Computed values

| compound | case | method | remark | ⁷¹Ga NMR quadrupolar coupling parameter C_Q [MHz] | asymmetry ηQ of the quadrupole coupling tensor |
|---|---|---|---|---|---|
| non-crystalline InGaZnO₄ formed by cooling at 3 kelvin per picosecond | Ga atom (neighbours O at 1.78, 1.81, 1.86 and 2.00 Å; nearest metal Ga at 2.76 Å; 3.74 Å from the defect) at an O vacancy (charge +2; the missing O was bonded to 2 In, 1 Ga and 1 Zn; nearest metals Zn at 2.0 Å, In at 2.4 Å, Ga at 2.6 Å, In at 2.8 Å and Zn at 3.2 Å) | HSE06 on r2SCAN geometries | such values missed their lab check; a learned potential made the glass | 35.6 | 0.75 |